LiNb13O33 (space group C2/m), under +0.75% shear between [100] and [010] / r2SCAN+D3(BJ) (remark: doubtful: the cells may differ in a second way, such as a distortion that only some of them made, so their differences needn't come from the stated change) / hole eff. mass (directional harmonic avg.): 7.754 m_e / E(ε) − E(0): 0.007 meV atom⁻¹
Y3NbO7 (space group Pnma) / HSE12 / calculated band gap E_g: 5.01 eV